Computed values

[ensemble Monte Carlo (on r2SCAN's valleys corrected by HSE06)] monoclinic HfCu2Ca2S5 [C2/m]: electron mobility along the field by Monte Carlo = 98 cm²/(V s), mean energy of electrons at 100 kV/cm = 0.066 eV, mean velocity of electrons over their first 50 nm at 100 kV/cm = 0.772 10⁷ cm/s, drift velocity of electrons at 100 kV/cm = 0.81 10⁷ cm/s
[ensemble Monte Carlo (on r2SCAN's valleys corrected by HSE06, with an input set by hand)] tetragonal BeCu2GeS4 [I-42m], bands: hse06, direction: fastest, kelvin: 300, field: 100, length: 50, deformation: 0.5 (remark: with an input chosen by hand): electron mobility along the field by Monte Carlo = 390 cm²/(V s)